Simulation summary

Within r2SCAN+rVV10, polar orthorhombic Hf$_{0.5}$Zr$_{0.5}$O$_{2}$ (space group Pca2_1) with 3.12% of the cations replaced by Y and 3.12% by P (fully relaxed, single Hf$_{15}$Zr$_{15}$YPO$_{64}$ SQS) is found to have a mean Born effective charge of Y of 3.99 e, a mean Born effective charge of Hf of 5.23 e, a mean Born effective charge of Zr of 5.32 e, a mean Born effective charge of P of 4.12 e and a mean Born effective charge of O of -2.60 e.

Within r2SCAN+rVV10, (Y, W)-codoped t-HfO$_{2}$ (P42/nmc) with dopants on 12.5% and 6.25% of cation sites, respectively (fully relaxed, single Hf$_{26}$Y$_{4}$W$_{2}$O$_{64}$ SQS) (remark: the tetragonal cell is distorted, and is tetragonal only on average) is found to have a mean Born effective charge of Y of 3.99 e, a mean Born effective charge of Hf of 5.29 e, a mean Born effective charge of W of 6.53 e and a mean Born effective charge of O of -2.60 e.